- bare copper(111), HfCl4 adsorbed on a full inhibitor layer of acetic acid (bound by AcOH → C2H3O2* + ½ H2; 6.7 per nm²), 1.48 nm² cell: r2SCAN+rVV10 (remark: the inhibitors move aside, over an unknown barrier) shortest distance from the molecule's Hf to an inhibitor's O 2.02 Å, height of the precursor's Hf above the undisturbed layer's top heavy atom 2.2 Å, net Bader charge of the adsorbed molecule -0.16 e
- bare Mo(110), tetrakis(dimethylamido)hafnium adsorbed on a full inhibitor layer of acetic acid (bound by AcOH → C2H3O* + O* + ½ H2; 3.9 per nm²), less one molecule per cell,, 1.54 nm² cell: r2SCAN+rVV10 shortest distance from the molecule's Hf to an inhibitor's O 2.25 Å, shortest distance from the molecule's N to the surface's Mo 2.25 Å, height of the precursor's Hf above the undisturbed layer's top heavy atom 0.2 Å, net Bader charge of the adsorbed molecule 0.21 e
- bare W(110), HfCl4 adsorbed on a full inhibitor layer of CF3COOH (bound by CF3COOH → C2OF3* + O* + ½ H2; 3.4 per nm²), less one molecule per cell,, 1.48 nm² cell: r2SCAN+rVV10 shortest distance from the molecule's Hf to an inhibitor's O 2.27 Å, shortest distance from the molecule's Cl to the surface's W 2.59 Å, height of the precursor's Hf above the undisturbed layer's top heavy atom -1.1 Å, net Bader charge of the adsorbed molecule -0.03 e
- a-HfO2 (6.7 OH/nm²), HfI4 adsorbed on a full inhibitor layer of acetic acid (bound by AcOH + OH* → C2H3O2* + H2O; 6.7 per nm²), 1.19 nm² cell: r2SCAN+rVV10 (remark: one patch of a glass that a learned potential made) shortest distance from the molecule's Hf to an inhibitor's O 2.03 Å, height of the precursor's Hf above the undisturbed layer's top heavy atom 1.4 Å, net Bader charge of the adsorbed molecule -0.05 e
- a-WO3 with 4.1 OH/nm² (W native oxide model), tetrakis(dimethylamido)hafnium adsorbed on a full inhibitor layer of trimethoxy(propyl)silane (bound by Si(nPr)(OMe)3 + H* → SiC5H13O2* + CH4O; 2.0 per nm²), 1.46 nm² cell: r2SCAN+rVV10 (remark: its electronic state is in doubt; may be too low, as electrons probably enter the slab's coarsely sampled conduction band; one patch of a glass that a learned potential made; the adsorbed precursor has a lower state, perhaps behind a barrier) shortest distance from the molecule's Hf to an inhibitor's O 2.47 Å, height of the precursor's Hf above the undisturbed layer's top heavy atom 0.0 Å, net Bader charge of the adsorbed molecule 0.25 e
- a-Si3N4 with 4.3 NH2/nm² and 4.3 NH/nm², (cyclopentadienyl)tris(dimethylamido)hafnium adsorbed on a full inhibitor layer of acetylacetone (enol) (bound by Hacac + NH2* → C5H7O2* + NH3; 3.4 per nm²), 1.16 nm² cell: r2SCAN+rVV10 (remark: one patch of a glass that a learned potential made; the slab has a lower form) shortest distance from the molecule's Hf to an inhibitor's O 2.35 Å, height of the precursor's Hf above the undisturbed layer's top heavy atom 2.3 Å, net Bader charge of the adsorbed molecule -0.01 e
- amorphous Ta2O5 with 4.7 OH per nm², tetrakis(dimethylamido)hafnium adsorbed on a full inhibitor layer of acetic acid (bound by AcOH + OH* → C2H3O2* + H2O; 3.9 per nm²), 1.27 nm² cell: r2SCAN+rVV10 (remark: one patch of a glass that a learned potential made; the slab has a lower form) shortest distance from the molecule's Hf to an inhibitor's O 2.29 Å, height of the precursor's Hf above the undisturbed layer's top heavy atom -0.2 Å, net Bader charge of the adsorbed molecule 0.04 e
- amorphous MoO3 with 4.1 OH per nm² (a model of molybdenum's native oxide), HfCl4 adsorbed on a full inhibitor layer of acetic acid (bound by AcOH + OH* → C2H3O2* + H2O; 4.1 per nm²), 1.46 nm² cell: r2SCAN+rVV10 (remark: a structure isn't fully relaxed; one patch of a glass that a learned potential made; the reference layer relaxed to a lower form) shortest distance from the molecule's Hf to an inhibitor's O 2.36 Å, shortest distance from the molecule's Hf to the surface's O 2.19 Å, height of the precursor's Hf above the undisturbed layer's top heavy atom 0.0 Å, net Bader charge of the adsorbed molecule -0.08 e